{"compound": "gadolinium replacing hafnium paired with a vacancy of oxygen at the 180-degree domain wall on (100) in polar orthorhombic (Pca21) HfO2", "system": "with the tetragonal pattern reversed and the polar layers in register, charge +1, defect at (0, 0, 0) and (0.25, -0.25, 0.25) of the non-polar parent's cell, 3-fold O site, one defect per 51 Å² of wall, wall moving with oxygen crossing the cation plane", "method": "HSE06 on r2SCAN+rVV10 geometries", "remark": "not checked against measurements", "ΔE‡ for motion of the undefected domain wall, same area of wall [eV]": 0.097}
{"compound": "La in place of Zr paired with a vacancy of O at the 180° domain wall on (100) in polar orthorhombic (Pca21) ZrO2", "system": "with the tetragonal pattern reversed and the polar layers in register, charge +1, defect at (0, 0, 0) and (-0.25, -0.25, 0.25) of the non-polar parent's cell, 3-fold O site, one defect per 51 Å² of wall, wall moving with oxygen crossing the cation plane", "method": "r2SCAN on r2SCAN+rVV10 geometries", "remark": "not checked against measurements", "ΔE‡ for motion of the undefected domain wall, same area of wall [eV]": 0.071}
{"compound": "Gd dopant on the Hf site at the 180° (110) domain wall in orthorhombic Pca2_1 Hf0.5Zr0.5O2", "system": "with the tetragonal pattern reversed and the polar layers in register, cations ordered in planes that alternate along c, charge -1, defect at (0, 0, 0) of the non-polar parent's cell, one defect per 74 Å² of wall, wall moving with oxygen crossing the cation plane", "method": "r2SCAN+rVV10", "remark": "not checked against measurements; depends on the cell's width", "ΔE‡ for motion of the undefected domain wall, same area of wall [eV]": 0.245}
{"compound": "Si in place of Ga at the 180° domain wall on (11-20) in wurtzite GaN", "system": "the armchair inversion boundary, charge +1, one defect per 114 Å² of wall, wall moving held flat", "method": "r2SCAN on r2SCAN+rVV10 geometries", "remark": "not checked against measurements", "ΔE‡ for motion of the undefected domain wall, same area of wall [eV]": 2.256}